formula; symmetry; system; functional; remark; result
monoclinic aluminum niobate; C2/c, #15; -; DFT (PBEsol); -; E_f -2.84 eV per atom
cubic CrCu7; Fm-3m, #225; neutral Cr on the Cu site (next to 12 Cu), 32-atom supercell, Cu-rich conditions; DFT (PBEsol); -; E_f -0.07 eV
trigonal Pt2NiCuAl6; P3m1, #156; neutral Pt self-interstitial, 30-atom supercell, elemental reference states; r2SCAN meta-GGA; -; E_f -1.75 eV
tetragonal BaAgGaGe2; I-4m2, #119; -; DFT-LDA; without LO-TO splitting; ω_max(Γ) 219 1/cm